- Sc2InGaN4 [#160]: DD-r²SCANH theoretical min. direct gap 2.561 eV
- Mo3AlCN [#164]: SCAN+rVV10 theoretical band gap 0.00 eV
- Ta3V [#63]: DFT-PBEsol cell volume per atom 16.6 Å3/atom
- GdSnC [#129], on the lattice of GdSnO: DFT-r2SCAN lowest q = 0 optical phonon frequency ν_opt (minus sign if imaginary) 52.82 cm-1